Calculated properties

Crystal	Space group	Functional	Result
rhombohedral Y2Ni7	-	r2SCAN meta-GGA	avg. Bader vol. (Y) 14.2 Å3; avg. Bader vol. (Ni) 13.7 Å3
SrPdPtBi2	P21/m	r2SCAN+rVV10	11 component of the elastic stiffness tensor in Voigt notation 105 GPa; 12 component of the elastic stiffness tensor in Voigt notation 65.2 GPa; 13 component of the elastic stiffness tensor in Voigt notation 72.0 GPa; 22 component of the elastic stiffness tensor in Voigt notation 101 GPa; 23 component of the elastic stiffness tensor in Voigt notation 67.5 GPa; 33 component of the elastic stiffness tensor in Voigt notation 101 GPa
Sr2AgAu4Sb3	P-4m2, no. 115	r2SCAN+rVV10	partial DOS of Sr 4d states at E_F per eV and Sr atom 0.40; partial DOS of Ag 4d states at E_F per eV and Ag atom 0.033; partial DOS of Au 5d states at E_F per eV and Au atom 0.084; partial DOS of Sb 5s states at E_F per eV and Sb atom 0.021; partial DOS of Sb 5p states at E_F per eV and Sb atom 0.34
CsBa2Cl5	P2_1/c, no. 14	r2SCAN+rVV10	principal component of the electric field gradient at the cesium site 5.28 ×10²¹ V/m²; asymmetry parameter of the electric field gradient at Cs 0.25; magnitude of the Cs quadrupole coupling constant 0.438 MHz; highest-frequency Cs NQR line 0.093 MHz
Rb3PuV2O8	P-3m1, no. 164	r2SCAN meta-GGA	local magnetic moment on Pu 4.29 μ_B; local magnetic moment on V 0.06 μ_B
La5Co2Sn	I4/mcm, no. 140	r2SCAN meta-GGA	average volume per atom 28.4 Å³ per atom
Ni4GeSi3	Pm, no. 6	r2SCAN meta-GGA	ρλ along the worst axis 14.9 ×10⁻¹⁶ Ω m²
Ca2Ni3Ga9	C2/c	r2SCAN meta-GGA	number of electrons in occupied 3d states per Ni atom 8.9; occupied Ni 3d band center relative to the Fermi level -2.28 eV; number of electrons in occupied 4s states per Ga atom 1.1; occupied Ga 4s band center relative to the Fermi level -6.59 eV; number of electrons in occupied 4p states per Ga atom 2.3; occupied Ga 4p band center relative to the Fermi level -3.79 eV
Ni2IrSn4	C2/m, no. 12	r2SCAN meta-GGA	R(450 nm) 46 %; R(550 nm) 51 %; R(633 nm) 52 %; R(650 nm) 52 %
NpP2IO8	P-1, no. 2	r2SCAN meta-GGA	average volume per atom 19.5 Å³ per atom
AuInAs2	C2/m, no. 12	HSE06 hybrid DFT	theoretical E_g^SOC 0.00 eV
Pb(XeF2)3(PF6)2	C2/m, no. 12	r2SCAN+rVV10	number of electrons in occupied 6s states per Pb atom 1.9; Pb 6s-band center vs. VBM (occupied states) -3.72 eV; number of electrons in occupied 6p states per Pb atom 0.6; Pb 6p-band center vs. VBM (occupied states) -3.99 eV; number of electrons in occupied 3p states per P atom 0.8; P 3p-band center vs. VBM (occupied states) -5.83 eV
La3Pt4Ga4	Immm	r2SCAN meta-GGA	λ at the reflectance dip 480 nm; minimum reflectance of the dip 45 %
strontium pyroantimonate weberite	-	r2SCAN meta-GGA	avg. Bader vol. (Sr) 16.4 Å3; avg. Bader vol. (Sb) 9.1 Å3; avg. Bader vol. (O) 14.2 Å3
AgAu	Pmmn	r2SCAN meta-GGA	width of the hyperbolic frequency range 0.00 eV; interband ε_2 averaged over 800–2500 nm 15
Cu2VSe4	P-42m, no. 111	r2SCAN+rVV10	ρλ along the worst axis 27.8 ×10⁻¹⁶ Ω m²